Simulation summary

| Compound | Space group | Case | Functional | Result |
|---|---|---|---|---|
| cubic CoNa₃H₆ | Fm3̄m, No. 225 | start: HSE06 | derived from G0W0 from HSE06 | E_g(HSE06) − E_g(G0W0) -0.30 eV |
| RhTaO4 | I41md | - | HSE | calculated energy gap 2.73 eV |
| cubic Ni₈H | Fm3̄m, No. 225 | - | r²SCAN | maximum local moment m_max 0.86 μB; volume magnetization μ_0M 0.73 T; absolute spin polarisation at the Fermi level 79 %; E(lowest non-FM order) − E(FM) 91 meV per magnetic atom |
| rhombohedral Sn₃Pb₂Te₅ | R3m, No. 160 | - | r²SCAN | theoretical density 6.93 g cm⁻³; cohesive energy per atom 3.03 eV/atom |